Pd2NiTe6 (P-31m, no. 162) by DFT (r2SCAN) → cell length a 6.937 angstrom, unit cell dimension c 5.310 angstrom, mass per unit volume 7.783 g/cm³, nearest-neighbor distance averaged over all atoms 2.621 angstrom, minimum interatomic distance 2.594 angstrom
KInSbH (R3m), neutral Sb vacancy, 52-atom cell by GAM (remark: doubtful) → total magnetic moment per cell 0.496 μB, max. atomic spin moment ms 0.042 μB
RhPt2Zn (I4/mmm), (100) surface, 3.8 Å film by hybrid DFT (HSE06) (remark: doubtful: it includes the strain energy of another functional's geometry) → γ_surf 1.98 J/m²
RbCrSe2 (R-3m), neutral Li interstitial, 28-atom cell by MS0 → computed widest DOS gap near the Fermi level EF 1.516 eV, computed E_gap (HOMO-LUMO) 0.000 eV
SnHf2MoS8 (C2/m, no. 12), neutral S vacancy (V_S) (next to 2 Hf and 1 Sn), 24-atom cell, from the pure elements by hybrid DFT (HSE06) (remark: doubtful: it includes the strain energy of another functional's geometry) → E_form 2.08 eV
NbTe2 (niobium(IV) telluride) (P-6m2, no. 187), two-dimensional crystal, 1 layer by r²SCAN+D3(BJ) → cleavage energy 0.49 J/m²
MgMn2Cl6 (C2/m), neutral Cl vacancy (next to 1 Mg and 2 Mn), 36-atom cell by r²SCAN+rVV10 (remark: not the ground state) → average outward displacement of the defect's nearest neighbors 0.322 angstrom, largest host-atom relaxation distance 0.338 angstrom
In5Al3P5As3 (P3m1), Se substituting for As (site 1 of 3), 1 in 9 by PET-MAD-S 1.6+D3(BJ) (machine-learned potential) → energy of substitution -0.57 eV